Calculated properties

CaI2 (calcium diiodide) (Pbcn, #60), temperature: 300 | Boltzmann equation in PET-MAD, on a structure that the potential relaxed and DFT didn't | coherence fraction κ_C/κ_L at 300 K (MLIP, BTE): 13 % | MLIP-BTE ratio of four-phonon to total scattering for heat-conducting modes at T = 300 K: 19 % | Λ_50 at 300 K (phonon BTE, MLIP): 7.7 nm
La2ZnO2Te2 (P42/nmc, #137), temperature: 300 | Boltzmann equation in PET-MAD, on a structure that the potential relaxed and DFT didn't | coherence fraction κ_C/κ_L at 300 K (MLIP, BTE): 3 % | MLIP-BTE ratio of four-phonon to total scattering for heat-conducting modes at T = 300 K: 8 % | Λ_50 at 300 K (phonon BTE, MLIP): 25.4 nm
CuGa3P2S2 (Pmn21, #31), temperature: 300 | Boltzmann equation in PET-MAD, on a structure that the potential relaxed and DFT didn't | coherence fraction κ_C/κ_L at 300 K (MLIP, BTE): 1 % | MLIP-BTE ratio of four-phonon to total scattering for heat-conducting modes at T = 300 K: 9 % | Λ_50 at 300 K (phonon BTE, MLIP): 272.7 nm
Rb2Ag2TiSe4 (P42/mcm, #132), temperature: 300 | Boltzmann equation in PET-MAD, on a structure that the potential relaxed and DFT didn't | coherence fraction κ_C/κ_L at 300 K (MLIP, BTE): 13 % | MLIP-BTE ratio of four-phonon to total scattering for heat-conducting modes at T = 300 K: 16 % | Λ_50 at 300 K (phonon BTE, MLIP): 12.4 nm
AuScO2 (R-3m, #166), temperature: 300 | Boltzmann equation in PET-MAD, on a structure that the potential relaxed and DFT didn't | coherence fraction κ_C/κ_L at 300 K (MLIP, BTE): 1 % | MLIP-BTE ratio of four-phonon to total scattering for heat-conducting modes at T = 300 K: 13 % | Λ_50 at 300 K (phonon BTE, MLIP): 46.1 nm
Sr4CdSe5 (I4, #79), temperature: 300 | Boltzmann equation in PET-MAD, on a structure that the potential relaxed and DFT didn't | coherence fraction κ_C/κ_L at 300 K (MLIP, BTE): 19 % | MLIP-BTE ratio of four-phonon to total scattering for heat-conducting modes at T = 300 K: 15 % | Λ_50 at 300 K (phonon BTE, MLIP): 9.5 nm
LaWN3 (Pna21), temperature: 300 | Boltzmann equation in PET-MAD, on a structure that the potential relaxed and DFT didn't | coherence fraction κ_C/κ_L at 300 K (MLIP, BTE): 17 % | MLIP-BTE ratio of four-phonon to total scattering for heat-conducting modes at T = 300 K: 6 % | Λ_50 at 300 K (phonon BTE, MLIP): 6.0 nm
CsIrS2 (R-3m), temperature: 300 | Boltzmann equation in PET-MAD, on a structure that the potential relaxed and DFT didn't | coherence fraction κ_C/κ_L at 300 K (MLIP, BTE): 2 % | MLIP-BTE ratio of four-phonon to total scattering for heat-conducting modes at T = 300 K: 28 % | Λ_50 at 300 K (phonon BTE, MLIP): 15.6 nm